Computed values

## Hf2CrN (P63/mmc)
r²SCAN results
remark: not the ground state
density ρ: 11.38 g/cm3
average distance from each atom to its closest neighbor: 2.416 Å
cell parameter a: 3.154 Å
cell length c: 14.32 Å
average of the 12 shortest interatomic distances from the Cr site: 3.024 Å

## In₃GaAl₃As₇ (R3m, rhombohedral)
GGA-PBEsol results
formation energy from the elements: -0.29 eV atom⁻¹